Computed values

CsNaPdH₂ in I4mm, biaxially strained by +1.5% in the (001) plane, cell otherwise fixed | DFT-LDA | E_strain 1.357 meV/atom | average in-plane normal stress (+ tensile, − compressive) 0.692 GPa
Ta₃Mn₃Ir₃Al₂Tl in Imm2, -2.25% isotropic strain within the (001) plane | PET-OMat-S (machine-learned potential) | E_strain 16.77 meV/atom | average in-plane normal stress (+ tensile, − compressive) -7.790 GPa
Ag, under uniaxial strain of -1% in the [110] direction | MEAM (force field) | E_strain 0.524 meV/atom | uniaxial stress σ (positive in tension) -1.023 GPa
CaS3 in Aea2, -2.25% biaxial strain in the (001) plane | DFT (PBEsol) | E_strain 4.945 meV/atom | average in-plane normal stress (+ tensile, − compressive) -1.643 GPa
Bi4SeTe5 in R-3m, +1.6% uniaxial strain along [1-100], other dimensions held | GFN1-xTB (tight binding) | E_strain 1.933 meV/atom | uniaxial stress σ (positive in tension) 1.246 GPa
MgCdSTe in R3m, +2% isotropic strain within the (0001) plane | DFT (PBEsol) | E_strain 5.542 meV/atom | average in-plane normal stress (+ tensile, − compressive) 1.574 GPa
ScAl₂N₃ in I4̄m2, +2% strain along the [001] axis, no transverse cell relaxation | WC | E_strain 3.602 meV/atom | uniaxial stress σ (positive in tension) 4.857 GPa
Fr₂BaSrF₆ in Fm3̄m, -2% isotropic strain within the (111) plane | DFT (r2SCAN) (remark: doubtful: the cell may not be fully relaxed) | E_strain 2.773 meV/atom | average in-plane normal stress (+ tensile, − compressive) -0.930 GPa
TlCdRhCl₆ in P312, -1% isotropic strain within the (101̄0) plane | optB88-vdW | E_strain 0.560 meV/atom | average in-plane normal stress (+ tensile, − compressive) -0.274 GPa
In2BiSbS2 in Cm, -1% uniaxial strain along [010] | vdW-DF3-opt1 | E_strain 0.424 meV/atom | uniaxial stress σ (positive in tension) -0.480 GPa
open-framework Si (Si24) in Cmcm, +3.38% shear strain between [010] and [001] | DFT (PBEsol) | E_strain 2.577 meV/atom | shear stress component 1.133 GPa
SiS₂ in Pna2₁, biaxially strained by +1.5% in the (001) plane, cell otherwise fixed | PET-OMAD-S (machine-learned potential) | E_strain 1.924 meV/atom | average in-plane normal stress (+ tensile, − compressive) 0.922 GPa
In4NP3 in R3m, +3% biaxial strain in the (0001) plane | DFT (PBEsol) | E_strain 16.84 meV/atom | average in-plane normal stress (+ tensile, − compressive) 3.839 GPa
Sr₄GeTeI₂ in P2/m, under uniaxial strain of -1.5% in the [100] direction | DFT (PBEsol) | E_strain 0.977 meV/atom | uniaxial stress σ (positive in tension) -0.564 GPa
L12 Pt₃Ag in Pm3̄m, +2.4% isotropic strain within the (001) plane | SevenNet-l3i5 (machine-learned potential) | E_strain 7.077 meV/atom | average in-plane normal stress (+ tensile, − compressive) 2.676 GPa
orthorhombic NiGe, under uniaxial strain of -3% in the [010] direction | r2SCAN+rVV10 (remark: doubtful) | E_strain 2.942 meV/atom
alpha-B in R-3m, +2.25% uniaxial strain along [11-20], other dimensions held | DFT (PBEsol) | E_strain 4.910 meV/atom | uniaxial stress σ (positive in tension) 9.373 GPa
Cd4SnGeO8 in C2/m, +0.5% biaxial strain in the (010) plane | DFT (PBEsol) | E_strain 0.401 meV/atom | average in-plane normal stress (+ tensile, − compressive) 0.969 GPa
Pb₃Sn₂Se₄Te in R3m, shear strain of +4.5% between the [0001] and [11̄00] directions | DFT (r2SCAN) (remark: doubtful: the cells may differ in a second way, such as a distortion that only some of them made, so their differences needn't come from the stated change) | E_strain 4.849 meV/atom | shear stress component 1.526 GPa
beta-PbO₂ in P4₂/mnm, +0.5% isotropic strain within the (110) plane | SG4 | E_strain 0.614 meV/atom | average in-plane normal stress (+ tensile, − compressive) 1.742 GPa
Ba2La4SO7 in R3m, +4.5% biaxial strain in the (0001) plane, other dimensions held | DFT (PBEsol) | E_strain 46.08 meV/atom | average in-plane normal stress (+ tensile, − compressive) 7.034 GPa
InGaNAs in R3m, -3% isotropic strain within the (0001) plane | r2SCAN+D4 | E_strain 20.17 meV/atom | average in-plane normal stress (+ tensile, − compressive) -5.805 GPa
wurtzite BeO in P63mc, +2% biaxial strain in the (10-10) plane, other dimensions held | rMS-RPBEl | E_strain 8.418 meV/atom | average in-plane normal stress (+ tensile, − compressive) 9.608 GPa
zinc-blende ZnS, shear strain of +1.5% between the [110] and [001] directions | DFT (r2SCAN) | E_strain 0.657 meV/atom | shear stress component 0.729 GPa